compound  functional  remark  work of separation W_sep [J m-2]
bilayer SnPS3  r2SCAN+rVV10  this method failed a lab check: work of separation  0.216